Calculated properties

Calculations on magnesium titanium oxide (Mg2TiO4) (P-3m1, No. 164) with HSE06+BSE yield a binding energy of the lowest direct exciton of 2.262 eV, an energy of the lowest bright exciton of 3.857 eV and a refractive index at 589 nm with excitons of 1.877. As measured, Mg2TiO4 (cubic, Fd-3m) has a refractive index of 1.959 (at 589 nm).
Calculations on barium gallium silicide (Ba2Ga3Si) (P6/mmm, No. 191) (under biaxial strain of -3% in the (11-20) plane, other dimensions fixed) with r2SCAN meta-GGA (remark: without LO-TO splitting) yield a highest zone-center phonon of 344 cm⁻¹.
With HSE06+BSE, we obtain for AlB4N5 (Imm2, No. 44) (external pressure of 3 GPa) a refractive index at 589 nm with excitons of 2.152.
With r2SCAN meta-GGA, we obtain for SrLaAuGa intermetallic (F-43m, No. 216) (constrained to the CaLaAuGa lattice) a density of states within about 0.2 eV of the Fermi level of 0.643 states/eV per atom and a mean Fermi velocity of 4.938 10⁵ m/s.